Computed values

Q: What does B3LYP-D4/C-PCM with no outer waters give for [Sn(C₆H₄O₇)(H₂O)]²⁻(aq) (distorted seesaw, singlet, ligand bound by 1 alcohol O and 2 carboxyl O; ligand, in any protonation state: citrate)?
A: The r(O–H) for the most positive H is 0.969 Å, the zero point energy EZP is 338.0 kJ mol⁻¹ and the coordination number of tin is 4.

Q: What does B3LYP-D4/C-PCM with no outer waters give for the aqueous [AsO₂(H₃SiO₄)₂]⁻ ion (tetrahedral, singlet, ligand bound by 2 O, protonated at O ×6; ligand, in any protonation state: silicate)?
A: The r(O–H) for the most positive H is 0.970 Å, the zero point energy EZP is 270.3 kJ mol⁻¹ and the coordination number of arsenic is 4.